First-principles data

MgIn2Se2Te2 in C2 | PBE0-1/3 | shear modulus (Hill average) 14.92 GPa | Young's modulus (Hill average) 37.82 GPa | Poisson's ratio (Hill average) 0.268 | longitudinal speed of sound in a polycrystal 3.099 km/s | transverse speed of sound in a polycrystal 1.745 km/s | elastic Debye temperature 181.5 K
BeZn2TeSe2 in Cm | PBE0+SOC | energy of mixing from BeZn2Te3 and BeZn2Se3 in the P3m1 structure 17.47 meV/atom